Calculated properties

With r2SCAN+rVV10, we obtain for Ru(0001) with a quarter monolayer of O (remark: the slab's magnetism may be an artefact; the added element's arrangement is assumed) a d-band centre of top-layer Ru relative to the Fermi level of -1.76 eV. With r2SCAN+rVV10, we obtain for one layer of pseudomorphic Ru on Ir(111) (remark: the added element's arrangement is assumed) a d-band centre of top-layer Ru relative to the Fermi level of -1.53 eV.